First-principles data

- trigonal yttrium indium nitride YIn2N3 in P-3m1, trigonal: WC volume 13 A^3/atom
- orthorhombic tantalum niobium carbide Ta6NbC7 in Immm, orthorhombic, +2% biaxial strain in the (010) plane: PET-OMat-S (machine-learned potential) volume 12 A^3/atom